DFT results

Crystal	Symmetry	Case	experiment	Method	Theoretical bandgap energy [eV]
triclinic Ti2Ta2Ru2Co3Ni3	P1	-	-	HSE12s	0.00
monoclinic LiH3O2	C2/m	(001) plane strained biaxially by +1.5%, remaining dimensions unchanged	-	r2SCANh	6.38
orthorhombic VSTe	I212121	-	-	HSE06	0.00
RbErS2	R-3m	at 6 GPa	-	SOGGA	0.00
Fe2Pd7	P-62m	on the lattice of Fe2Ni7	-	PBEsol	0.00
orthorhombic Cu-Pt-Ni-Al compound CuPtNi2Al2	Amm2	+0.8% [001] uniaxial strain	-	PBEsol	0.00
trigonal sodium lithium niobium selenide (NaLiNb2Se4)	P-3m1	-	-	DD-r2SCANH	0.99
triclinic Al2TeSe2	P1	constrained to the Ga2TeSe2 lattice	-	HSE06	2.95
tetragonal Ta-W compound TaW4	I4/m	-	-	vdW-DF-cx	0.00
tetragonal Mo-Rh-Al compound MoRh3Al2	P4/mmm	-	-	HSE06	0.00
alpha-PbO	P4/nmm	-	band gap = 1.92 eV (α-PbO litharge, tetragonal)	ωB97X	5.83
tetragonal Ru3Ni3GeSi5	P4mm	-	-	HSE06	0.00
TaNbN2	P-3m1	+1.5% biaxial strain in the (11-20) plane	-	HSE06	0.00
PbMg7S6Se2	P3m1	-	-	r2SCANh	2.29
hexagonal ZnPbSi4N2	P-6m2	constrained to the ZnPbGe4N2 lattice	-	r2SCAN+rVV10	0.00
monoclinic MgIn2Se2Te2	C2	(001) plane strained biaxially by -3.6%, remaining dimensions unchanged	-	evGW0@r2SCAN	2.20